Q: What does r²SCAN give for the (110) surface of L12 NbZn3 (Pm-3m) (ending in half a plane of Zn over NbZn)?
A: The vacuum work function is 4.14 eV.

Task: estimate the r²SCAN result for the (0001) hexagonal Ce5AgSn3 surface (P63/mcm) (outermost layer Ce3Sn3, subsurface Ce2Ag and, on the other side, outermost layer Ce2Ag, subsurface Ce3Sn3).
Answer: average surface formation energy 0.85 J m⁻² and mean surface stress (f_xx + f_yy)/2 (tension positive) 0.5 N/m

Task: estimate the r²SCAN result for a neutral vacancy on the sulfur sublattice (V_S) in chalcopyrite copper aluminum sulfide (I-42d) (S-rich).
Answer: ΔE_f without atomic relaxation 4.70 eV and change in net magnetisation 0.0 μ_B

Task: estimate the r2SCAN with HSE06 band edges result for Na on K's site in K4(H2P2O7)2·H2O (C2/c) (site 8f at 0.22 0.41 0.37, in the growth that favours it most).
Answer: formation energy with the Fermi level at midgap 0.10 eV

Task: estimate the HSE result for Hg vacancy in MgHgCd2Se4 (I-42m) (remark: further charges may be stable).
Answer: transition level (+2/0) above E_v 0.61 eV, transition level (+2/0) below E_c 0.99 eV, transition level (0/−2) above E_v 0.79 eV and transition level (0/−2) below E_c 0.81 eV

Q: What does r2SCAN with HSE06 band edges give for wolframite-type magnesium tungsten oxide (remark: only lower bounds)?
A: The p-type pinning level above the valence band edge is 1.50 eV and the n-type pinning energy below the conduction band minimum is -0.08 eV.

Q: What does r2SCAN+rVV10 give for rhombohedral ThH2Cl2 (R-3m)?
A: The monolayer E_vac − E_VBM is 7.64 eV, the monolayer EA is 4.23 eV, the layer thickness between outermost atomic planes is 4.09 Å, the monolayer strain on release from the crystal is 0.0 %, the interlayer d-spacing of the bulk is 7.65 Å and the shortest distance between atoms in adjacent layers is 3.57 Å.

Q: What does r2SCAN with HSE06 band edges give for Cl on O's site in ZnAl10O16 (R3m) (site 9b at 0.17 0.83 0.76, in the growth that favours it most) (remark: further charges may be stable)?
A: The formation energy with the Fermi level at midgap is 2.30 eV.